cubic Zn2Ti3O8 (space group P4332, #212)
functional: r²SCAN
lattice thermal conductivity along a at 300 K by the Boltzmann equation in r2SCAN: 8.20 W/(m K)
lattice thermal conductivity along b at 300 K by the Boltzmann equation in r2SCAN: 8.20 W/(m K)
lattice thermal conductivity along c at 300 K by the Boltzmann equation in r2SCAN: 8.20 W/(m K)
free path beyond which half of the heat is carried at 300 K by the Boltzmann equation in r2SCAN: 141.8 nm
mean lattice thermal conductivity with one isotope of each element at 300 K by the Boltzmann equation in r2SCAN: 8.25 W/(m K)
share of the heat-carrying phonons' scattering that is by four-phonon collisions at 300 K by the Boltzmann equation in r2SCAN: 7.0 %

tetragonal KMgSb (space group P4/nmm, #129)
functional: r²SCAN
lattice thermal conductivity along a at 300 K by the Boltzmann equation in r2SCAN: 4.86 W/(m K)
lattice thermal conductivity along b at 300 K by the Boltzmann equation in r2SCAN: 4.86 W/(m K)
lattice thermal conductivity along c at 300 K by the Boltzmann equation in r2SCAN: 1.54 W/(m K)
free path beyond which half of the heat is carried at 300 K by the Boltzmann equation in r2SCAN: 29.0 nm
mean lattice thermal conductivity with one isotope of each element at 300 K by the Boltzmann equation in r2SCAN: 3.81 W/(m K)
share of the heat-carrying phonons' scattering that is by four-phonon collisions in r2SCAN at 300 K: 11.3 %

tetragonal Cu6ZnFe2Si3S12 (space group I-4, #82)
functional: r²SCAN
remark: without scattering by spins
lattice thermal conductivity along a at 300 K by the Boltzmann equation in r2SCAN: 5.67 W/(m K)
lattice thermal conductivity along b at 300 K by the Boltzmann equation in r2SCAN: 5.67 W/(m K)
lattice thermal conductivity along c at 300 K by the Boltzmann equation in r2SCAN: 5.83 W/(m K)
mean lattice thermal conductivity with one isotope of each element at 300 K by the Boltzmann equation in r2SCAN: 5.75 W/(m K)
lattice thermal conductivity in its best direction at 300 K by the Boltzmann equation in r2SCAN: 5.83 W/(m K)

Au4GeO4 (space group P42/n)
functional: r²SCAN
lattice thermal conductivity along a at 300 K by the Boltzmann equation in r2SCAN: 2.46 W/(m K)
lattice thermal conductivity along b at 300 K by the Boltzmann equation in r2SCAN: 2.46 W/(m K)
lattice thermal conductivity along c at 300 K by the Boltzmann equation in r2SCAN: 1.81 W/(m K)
free path beyond which half of the heat is carried at 300 K by the Boltzmann equation in r2SCAN: 24.1 nm
mean lattice thermal conductivity with one isotope of each element at 300 K by the Boltzmann equation in r2SCAN: 2.27 W/(m K)
share of the heat-carrying phonons' scattering that is by four-phonon collisions at 300 K by the Boltzmann equation in r2SCAN: 14.2 %